Calculated properties

formula; space group; functional; result
Pb3AtBr5; C2/m; r2SCAN+rVV10; "nearest-neighbour Pb–Br distance 3.00 Å; nearest-neighbour Pb–At distance 3.18 Å"
Tl2SrUBr8; P-1; r2SCAN+U; average electron effective mass 46.00 m₀